With DFT (PBEsol), we obtain for GaCuSTe (space group Cc) a lowest optical phonon at the zone centre (negative if imaginary) of 66.43 cm⁻¹. With MACE-MPA-0 (machine-learned potential), we obtain for BaSrNH (space group Cm) a volume of 22 Å³/atom.